At the r²SCAN level, monoclinic ordered W1.5Mo0.5TaAl (Pm, no. 6) shows a V/N of 15.9 Å³/atom.

According to GGA-PBEsol, trigonal BaMgAu2As2 (P-3m1, no. 164) has a V/N of 22.2 Å³/atom.

According to GGA-PBEsol, monoclinic Fe2Co2Cu5Au3 (Cm, no. 8) has a V/N of 12.8 Å³/atom.

According to PET-OMat-S (machine-learned potential), L10 FeNi2Ga has a V/N of 11.7 Å³/atom.

At the rVV10 level, C2H6S2 (P212121) shows a V/N of 11.1 Å³/atom.

At the PET-MAD-S 1.6 (machine-learned potential) level, Ca2NbN3 (C2/c) shows a V/N of 15.6 Å³/atom.

According to GGA-PBEsol, weberite-type La3TaO7 (Cmcm) has a V/N of 14.7 Å³/atom.

At the MACE-MPA-0 (machine-learned potential) level, rhombohedral Ca3NiMnO6 (R-3c, no. 167) (remark: not the ground state) shows a V/N of 11.9 Å³/atom.